Computed values

[r2SCAN+U] VP2O7 in Fdd2, no. 43, T = 300 K: lattice contribution to the thermal conductivity parallel to a = 3.0 W/m·K, lattice thermal conductivity κl in the b direction = 3.0 W/m·K, LTC along the c-axis = 2.6 W/m·K